First-principles data

r2SCAN meta-GGA run on ZrSi2-type hafnium disilicide, Ga in dilute solid solution (remark: it replaces Si) finished: heat of solution at saturation = -0.18 eV, change of volume = 1.7 Å³ per solute atom
r2SCAN meta-GGA run on Ga3Co (P42/mnm), Ir in dilute solid solution (remark: it replaces Co) finished: heat of solution at saturation = 0.17 eV, change of volume = 9.7 Å³ per solute atom
r2SCAN meta-GGA run on MnFe6Ga6 (Immm), dilute S solute (remark: it replaces Ga) finished: heat of solution at saturation = 1.26 eV, change of volume = 0.0 Å³ per solute atom
r2SCAN meta-GGA run on PtSrGe (P213), Y in dilute solid solution (remark: it replaces Sr) finished: heat of solution at saturation = 0.92 eV, change of volume = -9.7 Å³ per solute atom
r2SCAN meta-GGA run on Al5Rh2 (P63/mmc), Cu in dilute solid solution (remark: it replaces Rh) finished: heat of solution at saturation = 0.22 eV, change of volume = -3.2 Å³ per solute atom
r2SCAN meta-GGA run on Ni9BaAs5 (P63/mmc), Mn in dilute solid solution (remark: it replaces Ni) finished: heat of solution at saturation = 0.47 eV, change of volume = 4.9 Å³ per solute atom, solute moment = 3.5 μB
r2SCAN meta-GGA run on Ti6Si2B (P-62m), Al in dilute solid solution (remark: it replaces Si) finished: heat of solution at saturation = 0.43 eV, change of volume = 4.3 Å³ per solute atom
r2SCAN meta-GGA run on manganese tetraboride (Pnnm), Cu in dilute solid solution (remark: it replaces B) finished: heat of solution at saturation = 2.45 eV, change of volume = 7.0 Å³ per solute atom